Calculated properties

A Hf_Si-C_Si pair in β-silicon nitride (charge +1, C1 symmetry, local vibrational mode: the highest of 3, mainly a stretch of N-C) was studied in PBEsol at r2SCAN's lattice, where its ω_harm equals 1370 1/cm. The band of the Si-H stretch of SiH bonded to three Si (one mode per cell) at the reacting site after the step SiH3CH3(g) → SiH2CH3* + H* (at neighbouring atoms of two dimers in one row (bare Si and bare Ge)) on clean Si(001)-(2×1) surface (2.4 nm² cell) was studied in rev-vdW-DF2 (remark: the product may have lower forms), where its harmonic vibrational wavenumber ν̃ equals 2062 1/cm. Within PBEsol at r2SCAN's lattice, a P_Si-Mg_Si pair in α-quartz silica (charge -1, C1 symmetry, local vibrational mode: the highest of 2, mainly a stretch of O-P) (remark: its lab check passed, but had no case like this; may lie within the host's longitudinal optical band) is found to have an ω_harm of 1264 1/cm. A gain peak (mostly the O-H stretch of hydrogen-bonded OH bonded to two Hf; the higher in wavenumber of 2 such) in the infrared difference spectrum (after less before, reacting groups only, field normal to the surface, 20 cm-1 line width) of the step O-H* + HfCl4 → O-HfCl3* + HCl on hydroxyl-covered monoclinic HfO2(001) with 7.6 bridged OH groups per nm² (1.1 nm² cell) was studied in r2SCAN+rVV10 (remark: such values missed their lab check in r2SCAN+rVV10; the product may have lower forms), where its harmonic vibrational wavenumber ν̃ equals 3536 1/cm. A H_i center in bixbyite indium(III) oxide (charge +1, C1 symmetry, local vibrational mode: the 3rd highest of 4, a bend or wag of H across its bond to O) was studied in r2SCAN, where its ω_harm equals 876 1/cm, its harmonic wavenumber with deuterium substituted for the hydrogen atom of the defect equals 641 1/cm and its ¹⁸O-labelled mode wavenumber in the harmonic approximation (label replacing one ¹⁶O at 0.99 Å from the H of the defect) equals 874 1/cm. Within rev-vdW-DF2, the band of the bend of NH bonded to Al and Hf (the higher in wavenumber of 2 such; one mode per cell) at the reacting site after the step N-H* + Hf(NEtMe)4 → N-Hf(NEtMe)3* + HNEtMe on AlN(10-10) surface with each top-layer Al capped by one NH2 and each top-layer N by one H (0.9 nm² cell) (remark: the product may have lower forms) is found to have a harmonic vibrational wavenumber ν̃ of 939 1/cm. A H_i-V_Ga pair in β-gallium(III) oxide (charge -1, at a 4-fold site of Ga, Cs symmetry, local vibrational mode: the highest of 2, mainly a stretch of O-H) was studied in r2SCAN, where its ω_harm equals 3577 1/cm, its harmonic wavenumber with deuterium substituted for the hydrogen atom of the defect equals 2604 1/cm and its ¹⁸O-labelled mode wavenumber in the harmonic approximation (label replacing one ¹⁶O at 0.97 Å from the H of the defect) equals 3565 1/cm. Within r2SCAN, interstitial N in InGaZnO4 (space group P2/m) (Ga and Zn ordered in rows, charge +2, C1 symmetry, local vibrational mode: the 2nd highest of 3 found about its light atoms, an asymmetric O-N-O stretch) (remark: its lab check passed, but had no case like this; further local modes may be missing) is found to have an ω_harm of 975 1/cm and a harmonic wavenumber after ¹⁴N → ¹⁵N isotopic substitution at the defect N atom of 954 1/cm. An O_i-B_C pair in 4H-silicon carbide (4H polytype, charge +1, Cs symmetry, local vibrational mode: the 3rd highest of 4, mainly a stretch of Si-O, in a phonon gap) was studied in RPBE at r2SCAN's lattice (remark: its lab check passed, but had no case like this), where its ω_harm equals 671 1/cm. Within r2SCAN, a C_i center in germanium-I (at the measured lattice, charge 0, Cs symmetry, local vibrational mode: the highest of 3, mainly a stretch of Ge-C) (remark: the ground state's spin is unsure) is found to have an ω_harm of 750 1/cm, a harmonic mode frequency ω (64-site supercell, Brillouin zone sampled at one point) of 758 1/cm and a harmonic frequency with ¹³C substituted for ¹²C at the defect C atom of 724 1/cm. Within ωB97X-D3(BJ), gaseous Ta(SH)⁻ (quartet, anion of: (sulfanyl)tantalum) is found to have a mode 1 harmonic frequency (3 modes sorted low to high) of 294 1/cm, a mode 2 harmonic frequency (3 modes sorted low to high) of 470 1/cm and a mode 3 harmonic frequency (3 modes sorted low to high) of 2642 1/cm. Within ωB97X-D3(BJ), gaseous RuF(OH) (name: fluoro(hydroxo)ruthenium) is found to have a mode 1 harmonic frequency (6 modes sorted low to high) of 124 1/cm, a mode 2 harmonic frequency (6 modes sorted low to high) of 140 1/cm, a mode 3 harmonic frequency (6 modes sorted low to high) of 529 1/cm, a mode 4 harmonic frequency (6 modes sorted low to high) of 611 1/cm, a mode 5 harmonic frequency (6 modes sorted low to high) of 686 1/cm and a mode 6 harmonic frequency (6 modes sorted low to high) of 3929 1/cm.